First-principles data

| crystal | space group | theory | D(E) averaged from about 0.4 eV below to about 0.4 eV above E$_F$ [states/eV per atom] |
|---|---|---|---|
| Lu3NiGa2In3 | P-62m | PBEsol | 0.302 |
| WMo$_5$C$_3$ | Cm, no. 8 | WC | 0.527 |